First-principles data

H-passivated Si(111) surface with one H per top-layer Si, ordered monolayer of the alkene C10H20 (Si-H* + R-CH=CH2 → Si-CH2CH2R*, R = octyl), 3.13 molecules per nm², 2 per cell
functional: rev-vdW-DF2
remark: this kind of calculation missed its lab check; such tilts were far too large
average tilt of the tails away from the perpendicular to the surface: 56 °

excess Hf atom in non-crystalline Ta$_{2}$N, relaxed from the largest voids, mean over sites
functional: r²SCAN
remark: a learned potential made the glass
Bader charge of Hf at the transition state of the easiest hop: 1.45 e
volume of the Bader basin of Hf at the easiest hop's saddle: 14.1 Å3
magnetic moment of Hf at the saddle point of the lowest-barrier hop: 0.0 Bohr magnetons
d$_{NN}$(Hf) at the saddle point of the lowest-barrier hop: 2.13 Å

O2 adsorbed on Ru(0001) precovered with 1.3 dmpd per nm², 1.59 nm² cell, dmpd: 2,4-dimethylpentadienyl
functional: optB88-vdW//rev-vdW-DF2
remark: the same calculation in rev-vdW-DF2 missed its lab check on clean surfaces; an adsorbed state may be short-lived; only a state on top of the layer, and a chemisorbed one may have been missed
binding energy to the surface (negative if bound): -0.30 eV

polar dissociation of an isolated AlH$_{2}$I molecule to AlH$_{2}$⁺ and I⁻ by electron impact
functional: CCSD(T)//ωB97X-D3(BJ)
remark: not checked against measurements
0 K thermochemical threshold energy: 7.74 eV

NiSi [Pnma], free-standing 0.42 nm diameter [100] nanowire, 6 atoms per repeat, as Ni3Si3
functional: RPBE on rescaled r2SCAN geometries
remark: this method missed its lab check on elements' work functions; partly reconstructed from the ideal cut; counted from a Fermi level inside its gap
work function Φ: 4.44 eV

interstitial Sb atom in amorphous hydrogenated silicon nitride, a-SiN:H, containing 20 at.% H, charge 0, mean over cells' lowest sites
functional: DD-PBE0 on r2SCAN geometries
remark: not checked against measurements; the glass is a bond-switching model
solution energy relative to a free antimony atom: -0.50 eV

cyclo[CCCCHCHCH]* → CCHCHCHCC* on Al-terminated Al$_{3}$Ti(110)
functional: rev-vdW-DF2
remark: this method missed its lab check; the saddle has no imaginary mode on a rigid slab
forward barrier E$_{a}$,fwd, referenced to the adsorbed reactant: 1.21 eV

Ni(CH$_{2}$CHCH$_{2}$)(CH$_{2}$CHCH) on Ni(111)
functional: RPBE//rev-vdW-DF2
remark: the same calculation in rev-vdW-DF2 missed its lab check
formation energy relative to Ni(s), CH$_{4}$(g) and H$_{2}$(g): 7.50 eV

grain-boundary O in fcc Ir, S11 (113)[1-10] symmetric tilt boundary, substituting on the most open Ir site, one solute atom per 0.86 nm²
functional: r²SCAN
remark: this method missed its lab check; the solute relaxes over 1 Å off that site
E$_{seg}$ relative to a substitutional site in bulk Ir (negative if bound): -0.21 eV

amorphous Ga-Zn oxide (Ga:Zn = 2:1), O vacancy (charge +1; the missing O was bonded to 3 Ga; nearest metals Ga at 1.6 Å, Ga at 1.8 Å, Ga at 1.9 Å, Ga at 3.3 Å and Zn at 3.5 Å)
functional: HSE06 on r2SCAN geometries
remark: not checked against measurements; a learned potential made the glass; it may ionize in a larger cell; this form is never the stable one in HSE06
second-moment width √M$_{2}$ of the full In, Ga and H ESR hyperfine envelope: 63.3 mT
square root of the second central moment of the full EPR spectrum due to In, Ga and H hyperfine interactions without the nucleus contributing most: 23.5 mT
effective fraction of the ~170-atom cell over which the spin is delocalised (participation ratio): 0.052

gas-phase reaction TiF3Cl → TiF2Cl + F
functional: a collision-limit estimate on ωB97M-V//PBE0-D3(BJ)
remark: not checked against measurements
log10 of the upper-bound first-order rate constant (s⁻¹) in the high-pressure limit at 200 °C: -40.5
log10 of the upper-bound first-order rate constant (s⁻¹) in the high-pressure limit at 300 °C: -30.3
log10 of the upper-bound first-order rate constant (s⁻¹) in the high-pressure limit at 400 °C: -23.2

Ru segregated to the coincidence interface between Cu(001) and TiN(001), substituting for Cu 1.3 Å from the interface plane, one solute atom per 0.83 nm², matched at 13:9 surface cells, rotated by 33.7°, TiN strained by 1.5% and 1.5%
functional: r²SCAN
remark: not checked against measurements; an idealized interface, with no sites tried inside the TiN
E$_{seg}$ relative to a substitutional site in bulk Cu (negative if bound): -0.75 eV

α-Ti$_{3}$AlC$_{2}$
functional: r2SCAN + Boltzmann transport
remark: this method missed its lab check
electrical resistivity due to phonon scattering at 295 K, current along a: 12.1 μΩ·cm
electron-phonon resistivity at 295 K along [001]: 64.0 μΩ·cm
phonon-limited electrical resistivity at 295 K, averaged over directions: 16.6 μΩ·cm

NH$_{2}$/NH-terminated amorphous Si$_{3}$N$_{4}$ (4.3 NH$_{2}$/nm², 4.3 NH/nm²), reaction N-H* + Hf(NMe2)4 → N-Hf(NMe2)3* + HNMe2 (Hf(NMe2)4 = tetrakis(dimethylamido)hafnium) at a full inhibitor layer of butanoic acid (bound by nPrCOOH + NH2* → C4H7O2* + NH3; 4.3 per nm²), less one molecule per cell,, 1.16 nm² cell, gas at 10 Pa
functional: transition-state theory on ωB97M-V//r2SCAN+rVV10
remark: not checked against measurements; an unconfirmed saddle; its edge-sharing tetrahedra may be unusually reactive; one patch of a glass that a learned potential made; the separated products may be too high; the slab has a lower form; with estimated vibrations
log₁₀ of the net reaction rate per surface site (s⁻¹) at 150 °C, side reactions ignored: -18.2
log₁₀ of the net reaction rate per surface site (s⁻¹) at 250 °C, side reactions ignored: -16.0
log₁₀ of the net reaction rate per surface site (s⁻¹) at 350 °C, side reactions ignored: -14.5

ZrC [Fm-3m], slip by 1/2[1-10] on the (110) plane
functional: LDA on r2SCAN geometries
remark: not checked against measurements
unstable stacking-fault energy, relaxed only along the normal: 2409 mJ/m²

(001) SnF$_{4}$, reaction Sn* + F* + SiI4(g) → SnI* + SiFI3(g) at a top Sn atom (originally bonded to 6 F), 1.65 nm² cell
functional: r2SCAN+rVV10
remark: not checked against measurements
ΔE$_{uptake}$ of the ligand: -1.20 eV

BN [F-43m], interstitial Mg, with the pure elements as reservoirs
functional: rev-vdW-DF2 with HSE06 band edges
remark: a lower state may be missing; not checked against measurements
defect formation energy with E$_{F}$ halfway between the VBM and CBM: 13.40 eV
most stable charge state with the Fermi level at midgap: 2 e

corundum (Al$_{2}$O$_{3}$), point defect Er$_\text{Al}$, with the pure elements as reservoirs
functional: r2SCAN with HSE06 band edges
remark: the guest's 4f shell is frozen; not checked against measurements
defect formation energy with E$_{F}$ halfway between the VBM and CBM: 1.11 eV
most stable charge state with the Fermi level at midgap: 0.00 e

reaction cyclo[CH2CH2CH2CHCH]* → cyclo[CH2CH2CHCHCH]* + H* on Mo/Si-terminated tetragonal MoSi2(110)
functional: harmonic transition-state theory on rev-vdW-DF2
remark: this method missed its lab check on barriers
log10 of the rate constant of the forward reaction in s⁻¹ at 200 °C: 8.0
log10 of the rate constant of the forward reaction in s⁻¹ at 300 °C: 8.9
log10 of the rate constant of the forward reaction in s⁻¹ at 400 °C: 9.5
log10 of the reverse rate coefficient in s⁻¹ per surface site at 300 °C, for unit coverages of the reacting species: 8.5
log10 of the reaction probability per gas-surface collision at 300 °C: -0.1

m-ZrO$_{2}$(-111) hydroxylated with 4.5 bridging OH nm⁻², tetrakis(dimethylamido)hafnium adsorbed, 1.33 nm² cell
functional: optB88-vdW//r2SCAN+rVV10
remark: not checked against measurements; includes a rearrangement of the surface
molecular adsorption energy, E(surface + molecule) − E(surface) − E(molecule): -2.74 eV

bare TiN(100) slab, bis(ethylcyclopentadienyl)ruthenium adsorbed on a full inhibitor layer of isopropanol (bound by iPrOH → C3H7O* + ½ H2; 5.0 per nm²), 1.78 nm² cell, gas at 10 Pa
functional: transition-state theory on optB88-vdW//r2SCAN+rVV10
remark: not checked against measurements; its electronic state is in doubt; with estimated vibrations
log10 θ$_{mol}$,eq (fractional, non-reactive) at 250 °C: -7.7

gadolinium-doped zinc blende Al$_{0.67}$Sc$_{0.33}$N, 2.08 at.% on the cation sublattice, stress-free, one quasi-random Al31Sc16GdN48 cell
functional: r2SCAN+rVV10
remark: not checked against measurements
a lattice parameter: 4.550 Å

Si$_{30}$C$_{10}$O$_{55}$H$_{30}$ supercell representing OSG (SiCOH) with 1 terminal methyl per 3 Si, reaction Si-O + H2O → Si-OH + H-O of one molecule with one Si-O bond, at one 1.6 Å bond picked as typical, with the attacked Si bonded to 4 O, and the leaving O to 2 Si at an angle of 145° to the bond
functional: r2SCAN+rVV10
remark: the glass is a bond-switching model
ΔE$_{ZPE}$ (free gas + empty glass → pre-reactive complex): 0.08 eV
zero-point correction to E$_{TS}$, with the free gas and the empty glass as reference: 0.01 eV
ZPE(products) − ZPE(free reactant molecule) − ZPE(empty glass): 0.12 eV

Ta [Im-3m], in shear on (110) along [1-10], other stresses relaxed
functional: r²SCAN
shear modulus G at small strain: 50 GPa

gas-phase dissociative ionization e⁻ + MoCl5(NMe3) → MoCl4(NMe3)⁺ + Cl + 2 e⁻
functional: ωB97M-V//ωB97X-D3(BJ)
remark: not checked against measurements
0 K thermochemical threshold energy: 9.71 eV

gas-phase reaction BH2(NiPr2) → BH2 + NiPr2
functional: r2SCAN-D4//PBE0-D3(BJ)
remark: not checked against measurements
DH_298 (bond dissociation enthalpy): 513.4 kJ/mol

4H-SiC:Te (P63mc, 1.56% of Si sites, [Te] = 7.6×10²⁰ cm⁻³), periodic array of neutral dopants, site beside 4 C (hexagonal), at the undoped r2SCAN lattice, site symmetry 3m, no spin-orbit coupling
functional: TASK on r2SCAN geometries
remark: not checked against measurements; another form is close in energy, and other methods may prefer it
computed mean in-gap impurity-band position ⟨E$_{IB}$⟩ − E$_{VBM}$: 2.00 eV
computed minimum energy E$_{min}$ of the impurity-derived gap states (vs. VBM): 1.72 eV
computed in-gap impurity band maximum above the valence band edge: 2.09 eV
in-gap impurity band filling: 100 %
weight of the in-gap impurity states on the Te site: 33 %
proportion of the impurity-induced gap states on the tellurium atom's nearest neighbours: 33 %

clean C54-TiSi$_{2}$(001) surface, MoCl5 adsorbed on a full inhibitor layer of butanal (bound by butanal → C4H7O* + H*; 3.8 per nm²), less one molecule per cell,, 1.57 nm² cell
functional: r2SCAN+rVV10
remark: a better pose may have been missed; the slab has a lower form
shortest Cl–Ti distance between the molecule and the surface (Cl in the molecule, Ti in the surface): 2.53 Å
Mo height of the precursor above the pristine layer's top heavy atom: -0.1 Å
net molecular charge in the adsorbed state (Bader partitioning): -0.78 e

free-standing (010) slab of monoclinic (P21/c) HfO$_{2}$ with 6 cation layers, with 3 H2O taken up on each face per 26 Å² cell
functional: r2SCAN+rVV10
remark: not checked against measurements
average surface M–O_3c bond length: 2.09 Å
mean QTAIM charge of surface O with 3 nearest-neighbour cations: -1.31 e
⟨M–OH⟩ bond length for surface OH on 1 metal center: 2.05 Å
average net charge from Bader analysis of surface OH coordinated to 1 metal center: -0.68 e
mean d(M–OH) for surface OH bonded to 2 cations: 2.13 Å
average Bader charge per surface OH group with 2 cation neighbors: -0.67 e

Li-Nb co-doped wurtzite GaN with 16.7% Li and 16.7% Nb on the cation sites, stress-free, one quasi-random Ga32Li8Nb8N48 cell, single domain
functional: r2SCAN+rVV10
remark: not checked against measurements; the gap is narrow, which makes responses unsure
piezoelectric coefficient e$_{33}$: 1.14 C m⁻²
piezoelectric coefficient e$_{31}$: -0.38 C m⁻²
piezoelectric coefficient e$_{15}$: -0.22 C m⁻²
effective thin-film piezoelectric coefficient e$_{31}$,f: -0.88 C m⁻²

Cu [Fm-3m], Au_Cu at the ISF on the (111) plane
functional: r²SCAN
Bader charge on Au at the site closest to the fault plane: -0.58 e
shortest interatomic distance from Au at the site adjacent to the fault plane (closest site): 2.588 Å
net atomic charge of Au from Bader analysis, far from the fault: -0.58 e
d$_{NN}$(Au) far from the fault: 2.588 Å
relaxation volume far from the fault: 7.1 Å3

gas-phase protolysis Cu(iPr-amd) + HI → CuI + HiPr-amd, HiPr-amd: N,N'-diisopropylacetamidine, iPr-amd: N,N'-diisopropylacetamidinate
functional: ωB97X-D3(BJ)
reaction entropy change ΔS at 298 K and a pressure of 1 bar: 14.3 J/(mol K)
zero-point vibrational energy contribution to the heat of reaction: 18.1 kJ/mol